Computed values

RPBE gives F at a vacancy of Ru near Ru on Al's site in Ru2Al3 (space group I4/mmm) (replacing one 2a Al atom) (remark: not checked against measurements) a formation energy relative to that of off-center F on Al's site, at the 2a Al site of -1.72 eV.